Within r2SCAN+rVV10, an unsupported 8-cation-layer (101) slab cleaved from ferroelectric o-HfO$_2$ (Pca21) (polar axis [001], positive face: F⁻ added, negative face: O → F, 2 each per 36 Å²) (remark: not checked against measurements; it may have no barrier to the lower form; only metastable) is found to have an average bond length of 3-fold coordinated O at the negative polar surface of 2.11 Å and a mean net atomic charge from Bader analysis for oxygen bonded to 3 cations on the face at the negative end of the polarisation of -1.31 e.